Crystal & Case & Theory & Remark & BDE at 0 K [eV] \\
\hline
gas-phase dissociation MoO2Me → Mo(O)Me + O & - & PBE0-D3(BJ)//ωB97X-D3(BJ) & not checked against measurements & 6.32 \\
gas-phase dissociation PGMEA → CH3OCH2C(CH3)OC(O)CH3 + H & parent molecule: 1-methoxy-2-propyl acetate & PBE0-D3(BJ)//ωB97X-D3(BJ) & not checked against measurements & 3.97 \\
gas-phase dissociation Ir(iPr-amd)(CO) → Ir(CO) + iPr-amd & iPr-amd: N,N'-diisopropylacetamidinato & B2GP-PLYP-D3(BJ)//ωB97X-D3(BJ) & not checked against measurements & 3.96 \\
cleavage of the CH2F–CH3 bond in gas-phase C2H5F & parent molecule: fluoroethane & CCSD(T)//ωB97X-D3(BJ) & not checked against measurements & 3.91 \\
the gas-phase dissociation SiH(NSi2H6) → Si(NSi2H6) + H & - & ωB97M-V//ωB97X-D3(BJ) & not checked against measurements & 3.25 \\
gas-phase dissociation ZnMe(dmp) → Zn(dmp) + CH3 & dmp: 3-dimethylaminopropyl & PBE0-D3(BJ)//ωB97X-D3(BJ) & not checked against measurements & 3.07 \\
the gas-phase dissociation SiF3(SMe) → SiF3 + SMe & - & r2SCAN-D4//ωB97X-D3(BJ) & not checked against measurements & 3.81 \\
cleavage of the HfCl3–F bond in gas-phase HfFCl3 & - & B2GP-PLYP-D3(BJ)//ωB97X-D3(BJ) & not checked against measurements & 6.85 \\
cleavage of the CHF2–CN bond in gas-phase CHF2CN & parent molecule: difluoroacetonitrile & B2GP-PLYP-D3(BJ)//ωB97X-D3(BJ) & not checked against measurements & 4.90 \\
cleavage of the ReO2–Br bond in gas-phase ReO2Br & - & PBE0-D3(BJ)//ωB97X-D3(BJ) & not checked against measurements & 4.07 \\
gas-phase dissociation Ti(NMe2)2(OH)2 → Ti(NMe2)(OH)2 + NMe2 & - & PBE0-D3(BJ)//ωB97X-D3(BJ) & not checked against measurements & 2.96 \\
gas-phase dissociation ZrCp(OH)2 → ZrCp(OH) + OH & - & PBE0-D3(BJ)//ωB97X-D3(BJ) & not checked against measurements & 5.28 \\